At the DFT (r2SCAN) level, a Zn atom (bonded to 5 O; 3.97 Å from the defect) at interstitial H (charge -1; as H on metal; nearest metals In at 2.0 Å, In at 2.0 Å, In at 2.3 Å, Zn at 3.0 Å and Zn at 3.0 Å) in a-In–Ga–Zn–O with cation ratio In:Ga:Zn = 4:2:3 (remark: not checked against measurements; a learned potential made the glass; usually not the lowest form at this charge; includes a lasting rearrangement of the glass; without the cell's charged background, about 0.2 eV higher per unit of positive charge; with the core hole its sign may differ) shows an initial-state Zn 1s core-level shift (CLS) from the mean Zn binding energy in the defect-free film of -0.22 eV and a Zn 1s BE shift (initial state only, same atom, defective minus pristine) of -0.08 eV.
According to DFT (r2SCAN), a Zn atom (bonded to 3 O; 3.21 Å from the defect) at an O vacancy holding two H (charge 0; as two H on metals; the missing O was bonded to 1 In, 1 Ga and 1 Zn; nearest metals Ga at 1.7 Å, Zn at 1.8 Å, In at 2.7 Å, Zn at 2.8 Å and In at 3.5 Å) in amorphous InGaZnO4 of low density (5.24 g/cm³) (remark: not checked against measurements; a learned potential made the glass; with the core hole its sign may differ) has an initial-state Zn 1s core-level shift (CLS) from the mean Zn binding energy in the defect-free film of 0.23 eV and a Zn 1s BE shift (initial state only, same atom, defective minus pristine) of 0.01 eV.
At the DFT (r2SCAN) level, a Zn atom (bonded to 4 O; 3.65 Å from the defect) at interstitial H (charge +1; as a hydroxyl; nearest metals In at 2.5 Å, In at 2.7 Å, In at 2.7 Å, In at 2.7 Å and Zn at 2.7 Å) in a-In–Ga–Zn–O with cation ratio In:Ga:Zn = 2:2:1 (remark: not checked against measurements; a learned potential made the glass; includes a lasting rearrangement of the glass; without the cell's charged background, about 0.2 eV higher per unit of positive charge; with the core hole its sign may differ) shows an initial-state Zn 1s core-level shift (CLS) from the mean Zn binding energy in the defect-free film of 0.06 eV and a Zn 1s BE shift (initial state only, same atom, defective minus pristine) of 0.11 eV.
At the DFT (r2SCAN) level, a Zn atom (neighbours O at 1.91, 1.93, 2.06, 2.24 and 2.25 Å; nearest metal Ga at 2.87 Å; 2.76 Å from the defect) at interstitial H (charge +1; as a hydroxyl; nearest metals Zn at 2.3 Å, Ga at 2.4 Å, Ga at 2.7 Å, Zn at 2.8 Å and Zn at 3.2 Å) in a-In–Ga–Zn–O with cation ratio In:Ga:Zn = 1:1:4 (remark: not checked against measurements; a learned potential made the glass; includes a lasting rearrangement of the glass; without the cell's charged background, about 0.2 eV higher per unit of positive charge; with the core hole its sign may differ) shows an initial-state Zn 1s core-level shift (CLS) from the mean Zn binding energy in the defect-free film of -0.06 eV and a Zn 1s BE shift (initial state only, same atom, defective minus pristine) of 0.51 eV.